## FeCoPd4Ni5 in Cm
EAM (force field) results
volume: 13 Å3/atom

## PtSnTe2S2 in P-1, No. 2
r2SCAN+rVV10 results
volume: 25 Å3/atom

## Au4Pd3Ti2 in C2/m, No. 12
r2SCAN results
volume: 16 Å3/atom

## ordered Ru2Si0.5Ge0.5 in Pmn2_1, No. 31
r2SCAN results
volume: 13 Å3/atom